## monoclinic Pt3InGa2 intermetallic [P21/m]
DFT (r2SCAN) results
Drude plasma energy ħΩ_p: 5.23 eV
rms Fermi velocity ⟨v_F²⟩^(1/2): 8.70 ×10⁵ m/s
ρλ: 16.5 ×10⁻¹⁶ Ω m²
ħω_p,min: 3.73 eV
highest plasma frequency ω_p in any direction: 6.35 eV
resistivity scaling figure of merit ρλ for the best axis: 11.4 ×10⁻¹⁶ Ω m²